DFT results

Ca2Ga2SiO6(OH)2 (space group I-42m) was studied in DFT (r2SCAN), where its strongest infrared line equals 745 cm-1, its strongest infrared line's intensity equals 1223 km/mol, its total infrared intensity equals 8513 km/mol and its highest polar longitudinal frequency equals 3829 cm-1.
BaGa2SiSe6 (space group P1) was studied in r2SCAN+rVV10 and r2SCAN, where its strongest infrared line equals 426 cm-1, its strongest infrared line's intensity equals 350 km/mol, its total infrared intensity equals 2293 km/mol and its highest polar longitudinal frequency equals 447 cm-1.
Within r2SCAN+U and HSE06, AgZnCo2F8 (space group Cmmm) is found to have a strongest infrared line of 395 cm-1, a strongest infrared line's intensity of 701 km/mol, a total infrared intensity of 2805 km/mol and a highest polar longitudinal frequency of 503 cm-1.
KMn(CO3)F (space group P-6c2) was studied in r2SCAN+U and HSE06, where its strongest infrared line equals 1446 cm-1, its strongest infrared line's intensity equals 2653 km/mol, its total infrared intensity equals 3714 km/mol and its highest polar longitudinal frequency equals 1542 cm-1.
Within r2SCAN+U and HSE06, BaMo(BO3)2 (space group P-1) is found to have a strongest infrared line of 1174 cm-1, a strongest infrared line's intensity of 4084 km/mol, a total infrared intensity of 11914 km/mol and a highest polar longitudinal frequency of 1427 cm-1.
Within r2SCAN+U and HSE06, Ca2CoWO6 (space group R3) is found to have a strongest infrared line of 350 cm-1, a strongest infrared line's intensity of 3587 km/mol, a total infrared intensity of 10634 km/mol and a highest polar longitudinal frequency of 835 cm-1.
Cu3PS4 (space group I-42m) was studied in DFT (r2SCAN), where its strongest infrared line equals 447 cm-1, its strongest infrared line's intensity equals 1145 km/mol, its total infrared intensity equals 1921 km/mol and its highest polar longitudinal frequency equals 489 cm-1.
Within DFT (r2SCAN), Cs2SnF6 (space group P-3m1) is found to have a strongest infrared line of 540 cm-1, a strongest infrared line's intensity of 564 km/mol, a total infrared intensity of 1483 km/mol and a highest polar longitudinal frequency of 577 cm-1.
Within r2SCAN+rVV10 and r2SCAN, AsTeSe2 (space group P1) is found to have a strongest infrared line of 212 cm-1, a strongest infrared line's intensity of 89.3 km/mol, a total infrared intensity of 274 km/mol and a highest polar longitudinal frequency of 272 cm-1.
Within DFT (r2SCAN), SrCuN (space group Pnma) is found to have a strongest infrared line of 719 cm-1, a strongest infrared line's intensity of 414 km/mol, a total infrared intensity of 1999 km/mol and a highest polar longitudinal frequency of 769 cm-1.
Ba2AgTeO6 (space group I4/m) was studied in r2SCAN and HSE06, where its strongest infrared line equals 329 cm-1, its strongest infrared line's intensity equals 3012 km/mol, its total infrared intensity equals 8671 km/mol and its highest polar longitudinal frequency equals 683 cm-1.
TeS (space group P2_12_12_1) was studied in r2SCAN+rVV10 and r2SCAN, where its strongest infrared line equals 226 cm-1, its strongest infrared line's intensity equals 203 km/mol, its total infrared intensity equals 384 km/mol and its highest polar longitudinal frequency equals 345 cm-1.
β-Zn2P2O7 (space group C2/m) was studied in DFT (r2SCAN), where its strongest infrared line equals 1063 cm-1, its strongest infrared line's intensity equals 2092 km/mol, its total infrared intensity equals 8629 km/mol and its highest polar longitudinal frequency equals 1220 cm-1.
CrTiMoO6 (space group P4_2nm) was studied in r2SCAN+U and HSE06, where its strongest infrared line equals 237 cm-1, its strongest infrared line's intensity equals 5019 km/mol, its total infrared intensity equals 17188 km/mol and its highest polar longitudinal frequency equals 809 cm-1.
PtP2O6 (space group Pmna) was studied in DFT (r2SCAN), where its strongest infrared line equals 1022 cm-1, its strongest infrared line's intensity equals 2601 km/mol, its total infrared intensity equals 7159 km/mol and its highest polar longitudinal frequency equals 1285 cm-1.
Within DFT (r2SCAN), RbHTeOF4 (space group C2/c) is found to have a strongest infrared line of 3391 cm-1, a strongest infrared line's intensity of 1695 km/mol, a total infrared intensity of 3618 km/mol and a highest polar longitudinal frequency of 3433 cm-1.
Within r2SCAN+U and HSE06, MgMnSi2O6 (space group C2/c) is found to have a strongest infrared line of 940 cm-1, a strongest infrared line's intensity of 1122 km/mol, a total infrared intensity of 7054 km/mol and a highest polar longitudinal frequency of 1131 cm-1.
SrGaGeH (space group P3m1) was studied in DFT (r2SCAN), where its strongest infrared line equals 843 cm-1, its strongest infrared line's intensity equals 3758 km/mol, its total infrared intensity equals 7764 km/mol and its highest polar longitudinal frequency equals 1292 cm-1.
Within r2SCAN+rVV10 and r2SCAN, SnSiS3 (space group P21/c) is found to have a strongest infrared line of 439 cm-1, a strongest infrared line's intensity of 508 km/mol, a total infrared intensity of 2465 km/mol and a highest polar longitudinal frequency of 614 cm-1.
Within DFT (r2SCAN), YPS4 (space group I4_1/acd) is found to have a strongest infrared line of 568 cm-1, a strongest infrared line's intensity of 745 km/mol, a total infrared intensity of 2335 km/mol and a highest polar longitudinal frequency of 602 cm-1.
La2ScTiS6 (space group P2_1/c) was studied in r2SCAN and HSE06, where its strongest infrared line equals 219 cm-1, its strongest infrared line's intensity equals 1232 km/mol, its total infrared intensity equals 7870 km/mol and its highest polar longitudinal frequency equals 407 cm-1.
dolomite-type SrSn(BO3)2 was studied in DFT (r2SCAN), where its strongest infrared line equals 1241 cm-1, its strongest infrared line's intensity equals 5572 km/mol, its total infrared intensity equals 8031 km/mol and its highest polar longitudinal frequency equals 1392 cm-1.
GaS (space group R-3m) was studied in r2SCAN+rVV10 and r2SCAN, where its strongest infrared line equals 293 cm-1, its strongest infrared line's intensity equals 470 km/mol, its total infrared intensity equals 512 km/mol and its highest polar longitudinal frequency equals 360 cm-1.
Cd2P2O7 (space group P-1) was studied in DFT (r2SCAN), where its strongest infrared line equals 1058 cm-1, its strongest infrared line's intensity equals 1471 km/mol, its total infrared intensity equals 7335 km/mol and its highest polar longitudinal frequency equals 1211 cm-1.
ThGeO4 (space group I4_1/amd) was studied in DFT (r2SCAN), where its strongest infrared line equals 669 cm-1, its strongest infrared line's intensity equals 2132 km/mol, its total infrared intensity equals 5425 km/mol and its highest polar longitudinal frequency equals 832 cm-1.
Within r2SCAN+U and HSE06, Sr2FeSbO6 (space group I4/m) is found to have a strongest infrared line of 627 cm-1, a strongest infrared line's intensity of 2216 km/mol, a total infrared intensity of 9345 km/mol and a highest polar longitudinal frequency of 751 cm-1.
Na3Sc(BO3)2 (space group P21/c) was studied in DFT (r2SCAN), where its strongest infrared line equals 1228 cm-1, its strongest infrared line's intensity equals 3040 km/mol, its total infrared intensity equals 10351 km/mol and its highest polar longitudinal frequency equals 1405 cm-1.
SrCF (space group C2/m) was studied in DFT (r2SCAN), where its strongest infrared line equals 224 cm-1, its strongest infrared line's intensity equals 233 km/mol, its total infrared intensity equals 719 km/mol and its highest polar longitudinal frequency equals 374 cm-1.
Within r2SCAN+rVV10 and r2SCAN, cubic perovskite CsSrCl3 is found to have a strongest infrared line of 258 cm-1, a strongest infrared line's intensity of 411 km/mol, a total infrared intensity of 642 km/mol and a highest polar longitudinal frequency of 290 cm-1.
Ge3SeS2 (space group P2_1/m) was studied in r2SCAN+rVV10 and r2SCAN, where its strongest infrared line equals 224 cm-1, its strongest infrared line's intensity equals 666 km/mol, its total infrared intensity equals 3107 km/mol and its highest polar longitudinal frequency equals 317 cm-1.
Bi2AuF12 (space group P-1) was studied in r2SCAN+rVV10 and HSE06, where its strongest infrared line equals 421 cm-1, its strongest infrared line's intensity equals 508 km/mol, its total infrared intensity equals 2474 km/mol and its highest polar longitudinal frequency equals 610 cm-1.
YMgO(BO3) (space group Pnma) was studied in DFT (r2SCAN), where its strongest infrared line equals 1199 cm-1, its strongest infrared line's intensity equals 1031 km/mol, its total infrared intensity equals 5306 km/mol and its highest polar longitudinal frequency equals 1376 cm-1.